surface-hydroxylated m-HfO2(-111) (2.3 OH_t and 2.3 OH_br per nm²), Hf atom (in C9H16HfN2; bonded to 2 N and 6 C, and to 2 O of the surface) of the adsorbed product of the step O-Hf(C5H5)(NMe2)2* + O → O-Hf(C5H5)(NMe2)(NMeCH2)* + OH (earlier: HfCp(NMe2)3 binds at O-H and loses NMe2 as HNMe2), coverage 0.76 × 10¹⁴ cm⁻² by PBEsol ΔSCF on r²SCAN+rVV10 geometries (remark: its lab check passed, but had no case like this; the product may have lower forms; less sure for a transition metal in a compound) => Hf 4f7/2 core-level shift with respect to the substrate line -0.36 eV